| Compound | Space group | System | Method | Density of states within about 0.2 eV of the Fermi level [states/eV per atom] |
|---|---|---|---|---|
| TiCr5Ga2 | P-4m2 | +1.5% uniaxial strain along [100] | HSE | 0.358 |